| Compound | Space group | Theory | N(E) within ~0.4 eV of E$_{F}$ [states/eV per atom] |
|---|---|---|---|
| Ca2CuN2 | I4/mmm | LDA | 0.602 |